RhClI₂ (C2/m, no. 12) by rVV10 => electron effective mass 0.92 electron masses